Simulation summary

La$_3$Ni$_2$Si$_3$ [Cmcm, No. 63] was studied in r²SCAN, where its formation energy equals -0.7 eV per atom.
Within r²SCAN, Zr5Sn3O [P63/mcm] is found to have a formation energy of -1.1 eV per atom.
Within r²SCAN, Dy$_2$Fe$_5$B$_4$ [Fmmm, No. 69] is found to have a formation energy of -0.3 eV per atom.
Rh$_3$P$_2$ [P$\bar{4}$m2, No. 115] was studied in r2SCAN+rVV10, where its formation energy equals -0.8 eV per atom.